First-principles data

When Mg substituting for Sr in Sr2OsH6 in Fm-3m (1 in 8) is calculated with DFT (PBEsol), the calculated largest energy gap near the Fermi level is 2.406 eV and the calculated HOMO-LUMO gap is 2.406 eV.

We ran DFT (PBEsol) on the (1 1 0) ZrPbO4 surface in I4_1md, No. 109 (film 9.8 angstroms in thickness) and found that its electron affinity χ is 6.4 eV.

We ran optB86b-vdW on L12 NbRu3 and found that its D(E) averaged from about 0.4 eV below to about 0.4 eV above E_F is 1.116 states/eV per atom.

We ran hybrid DFT (HSE06) on a neutral Se monovacancy (VSe) in a sheet of Hf3S2SeTe3 (cell size N_atoms = 36) (remark: doubtful: the k-mesh, or the interpolation on it, may be too coarse) and found that its electron affinity χ is 4.4 eV.

We ran hybrid DFT (HSE06) on a (100)-oriented film of PdCu8 (approximately 12 Å thick, {110} in cubic notation, with silver replacing the outermost copper) and found that its workfunction is 4.1 eV.

When a neutral As vacancy (site 3 of 4) in InAl5P2As4 in P1 (24-atom cell) is calculated with MS0 (remark: doubtful: the moment doesn't fit the electron count, so bands are partly filled on this k-mesh), the calculated largest energy gap near the Fermi level is 0.850 eV and the calculated HOMO-LUMO gap is 0.000 eV.

We ran HSE12 on Ru4NiGe5 in C2/m and found that its D(E) averaged from about 0.4 eV below to about 0.4 eV above E_F is 0.383 states/eV per atom.

When Sc4As3Se in Pm-3m, No. 221 is calculated with HSEsol, the D(E) averaged from about 0.4 eV below to about 0.4 eV above E_F is 0.189 states/eV per atom, the isotropic shear modulus μ (Hill approximation) is 67.09 GPa, the isotropic Young's modulus in the Voigt–Reuss–Hill (VRH) scheme is 164.2 GPa, the single-crystal elastic constant C11 is 225.8 GPa, the single-crystal elastic constant C12 is 35.65 GPa and the single-crystal elastic constant C44 is 52.97 GPa.

We ran DFT (r2SCAN) on Ca3Mg2NbO6 in C2 (remark: doubtful) and found that its enthalpy of mixing ΔH_mix from the C2/m end members Mg5NbO6 and Ca5NbO6 is 35.74 meV per atom.

We ran HSE06+D3(BJ) on Gd at the Nb position (GdNb) in 2H-NbS2 in P6_3/mmc, No. 194 (1 out of 8) and found that its D(E) averaged from about 0.4 eV below to about 0.4 eV above E_F is 0.251 states/eV per atom, its spin polarization near E_F is 44.32 % and its largest local magnetic moment (spin contribution) is 7.020 μB.

We ran DFT (PBEsol) on CoAsO4 in Imma, No. 74 and found that its bulk modulus B is 128 GPa.

When the (1 1 0) Ti2TaFe surface in P4/mmm, No. 123 (film 8.4 angstroms in thickness) is calculated with hybrid DFT (HSE06), the calculated VBM–CBM gap is 0.0 eV.

When CaMg5AlGa in C2/c, No. 15 is calculated with HSE03, the D(E) averaged from about 0.4 eV below to about 0.4 eV above E_F is 0.337 states/eV per atom.

We ran TPSSh on Sc at the W position (ScW) in WMoS2Se2 in Pmn2_1, No. 31 (1 out of 4) (remark: doubtful: the moment doesn't fit the electron count, so bands are partly filled on this k-mesh) and found that its calculated HOMO-LUMO gap is 0.000 eV, its M_tot per cell is 2 μB and its largest local magnetic moment (spin contribution) is 0.402 μB.

When Cr substituting for Mn in RaMn2O3 in C2/m (1 in 12) is calculated with hybrid DFT (HSE06), the calculated largest energy gap near the Fermi level is 2.173 eV, the calculated HOMO-LUMO gap is 2.173 eV, the M_tot per cell is 1 μB and the largest local magnetic moment (spin contribution) is 4.256 μB.

When a neutral Co monovacancy (VCo) in FeCoNiAl in F-43m, No. 216 (cell size N_atoms = 32) is calculated with DFT (PBEsol), the D(E) averaged from about 0.4 eV below to about 0.4 eV above E_F is 0.953 states/eV per atom, the spin polarization near E_F is -58.36 % and the largest local magnetic moment (spin contribution) is 2.763 μB.

When a neutral I monovacancy (VI) in TlMnAsI6 in P312, No. 149 (cell size N_atoms = 27) is calculated with DFT (LDA), the M_tot per cell is 16 μB and the largest local magnetic moment (spin contribution) is 4.534 μB.

We ran DFT (PBEsol) on a neutral In monovacancy (VIn) in Y3Cu2In3 in P31m, No. 157 (cell size N_atoms = 24) and found that its D(E) averaged from about 0.4 eV below to about 0.4 eV above E_F is 0.692 states/eV per atom.

When a (10-10)-oriented film of Ti3Nb3GeSi2 (slab thickness of about 12 Å, indexed in the ordered cell, Si atoms nearest the surface replaced with Pt) is calculated with hybrid DFT (HSE06), the D(E) averaged from about 0.2 eV below to about 0.2 eV above E_F is 0.554 states/eV per atom.

We ran DFT (r2SCAN) on a neutral interstitial H atom (H_i) in Li4NpO5 in I4/m, No. 87 (30 atoms per supercell, pure elements as reference) (remark: doubtful: it includes the strain energy of another functional's geometry) and found that its E_f is 0.5 eV.

When NbRh5Si in P4/mmm, No. 123 is calculated with r²SCAN+SOC, the D(E) averaged from about 0.4 eV below to about 0.4 eV above E_F is 0.682 states/eV per atom.

When Na at the Cd position (NaCd) in Cu2CdGeSSe3 in P1, No. 1 (1 out of 5) is calculated with DFT (r2SCAN), the cell parameter a is 5.747 Å, the lattice parameter b is 5.733 Å, the unit-cell parameter c is 6.725 Å, the average of the 4 shortest interatomic distances from the doping site is 2.729 Å and the ΔV/V (per-atom volumes) is 0.231 %.

We ran DFT (r2SCAN) on a neutral Nb monovacancy (VNb) in HfTa2Nb2C5 in R-3m, No. 166 (cell size N_atoms = 40) and found that its D(E) averaged from about 0.4 eV below to about 0.4 eV above E_F is 0.268 states/eV per atom.

When the (1 0 0) Ga3NAsSb surface in Imm2, No. 44 (film 3.7 angstroms in thickness) is calculated with DFT (r2SCAN), the surface energy per unit area is 0.4 J m-2.